Calculations on polar orthorhombic (Pca21) Hf0.75Zr0.25O2 with Ba on 6.25% of the cation sites and compensating vacancies on 3.12% of the O sites (stress-free, one quasi-random Hf23Zr7Ba2O62 cell) with r²SCAN+rVV10 yield an effective coordination number of O of 3.2 and a mean bond length of O of 2.129 Å. With r²SCAN+rVV10, we obtain for Hf$_{0.5}$Zr$_{0.5}$O$_{2}$ (polar orthorhombic, No. 29) doped with Al on 6.25% of cation sites and Cl on 3.12% of anion sites (zero stress, one Hf$_{15}$Zr$_{15}$Al$_{2}$O$_{62}$Cl$_{2}$ special quasirandom structure (SQS)) an effective coordination number of O of 3.2, a mean bond length of O of 2.115 Å, an effective coordination number of Cl of 2.7 and a mean bond length of Cl of 2.395 Å. With r²SCAN+rVV10, we obtain for the antipolar Pbca phase of HfO$_{2}$ with Si and Ce substituted on 6.25% and 6.25% of the cation sites, respectively (zero stress, one Hf$_{28}$Si$_{2}$Ce$_{2}$O$_{64}$ special quasirandom structure (SQS)) an effective coordination number of O of 3.1 and a mean bond length of O of 2.085 Å. Calculations on calcium-doped Hf$_{0.5}$Zr$_{0.5}$O$_{2}$ in the polar Pca2_1 phase, Ca on 6.25% of cation sites with compensating V_O on 3.12% of O sites (in-plane lattice fixed to the polar phase's (001) plane at 0% biaxial strain, most stable orientation of this phase, one Hf$_{15}$Zr$_{15}$Ca$_{2}$O$_{62}$ special quasirandom structure) with r²SCAN+rVV10 yield an effective coordination number of O of 3.4 and a mean bond length of O of 2.136 Å. With r²SCAN+rVV10, we obtain for antipolar orthorhombic Hf$_{0.5}$Zr$_{0.5}$O$_{2}$ (Pbca) with 6.25% of the cations replaced by La and 3.12% of the anions by Cl (zero stress, one Hf$_{15}$Zr$_{15}$La$_{2}$O$_{62}$Cl$_{2}$ special quasirandom structure (SQS)) an effective coordination number of O of 3.4, a mean bond length of O of 2.150 Å, an effective coordination number of Cl of 3.3 and a mean bond length of Cl of 2.550 Å. With r²SCAN+rVV10, we obtain for Sc-doped antipolar orthorhombic Pbca Hf$_{0.5}$Zr$_{0.5}$O$_{2}$ with 12.5% Sc on the cation sites and 3.12% charge-compensating O vacancies on the O sites (in-plane lattice fixed to the polar phase's (001) plane at -2% biaxial strain, most stable orientation of this phase, one Hf$_{14}$Zr$_{14}$Sc$_{4}$O$_{62}$ special quasirandom structure) an effective coordination number of O of 3.4 and a mean bond length of O of 2.129 Å. Calculations on gadolinium-doped Hf$_{0.5}$Zr$_{0.5}$O$_{2}$ in the polar Pca2_1 phase, Gd on 12.5% of cation sites with compensating V_O on 3.12% of O sites (in-plane lattice fixed to the polar phase's (111) plane at +2% biaxial strain, most stable orientation of this phase, one Hf$_{14}$Zr$_{14}$Gd$_{4}$O$_{62}$ special quasirandom structure) with r²SCAN+rVV10 (remark: the best-oriented polar phase is strongly distorted) yield an effective coordination number of O of 3.3 and a mean bond length of O of 2.156 Å. With r²SCAN+rVV10, we obtain for the antipolar Pbca phase of HfO$_{2}$ with Al and Ta substituted on 6.25% and 6.25% of the cation sites, respectively (in-plane lattice fixed to the polar phase's (001) plane at 0% biaxial strain, most stable orientation of this phase, one Hf$_{28}$Al$_{2}$Ta$_{2}$O$_{64}$ special quasirandom structure) an effective coordination number of O of 3.4 and a mean bond length of O of 2.118 Å. With r²SCAN+rVV10, we obtain for NaCl-type ZnO with 4.17% Na and 4.17% Al substitution on the cation sublattice (zero stress, one Zn$_{44}$Na$_{2}$Al$_{2}$O$_{48}$ special quasirandom structure (SQS)) an effective coordination number of O of 5.8 and a mean bond length of O of 2.115 Å. With r²SCAN+rVV10, we obtain for Li/B co-doped zinc-blende ZnO (4.17% Li and 4.17% B, as fractions of cation sites) (zero stress, one Zn$_{44}$Li$_{2}$B$_{2}$O$_{48}$ special quasirandom structure (SQS)) an effective coordination number of O of 3.5 and a mean bond length of O of 1.882 Å. With r²SCAN+rVV10, we obtain for non-polar orthorhombic (Pbcn) HfO2 with Sr on 3.12% of the cation sites and Nb on 6.25% of the cation sites (stress-free, one quasi-random Hf29Nb2SrO64 cell) an effective coordination number of O of 2.8 and a mean bond length of O of 2.074 Å. Calculations on tetragonal (P42/nmc) Hf0.5Zr0.5O2 with Ti on 12.5% of the cation sites (clamped to the polar phase's (001) plane at -2% biaxial strain, in its own lowest orientation, one quasi-random Hf14Zr14Ti4O64 cell) with r²SCAN+rVV10 (remark: the tetragonal cell is distorted, and is tetragonal only on average) yield an effective coordination number of O of 3.1 and a mean bond length of O of 2.087 Å. Calculations on tetragonal (P42/nmc) ZrO2 with Ca on 3.12% of the cation sites and W on 3.12% of the cation sites (stress-free, one quasi-random Zr30CaWO64 cell) with r²SCAN+rVV10 yield an effective coordination number of O of 3.2 and a mean bond length of O of 2.136 Å.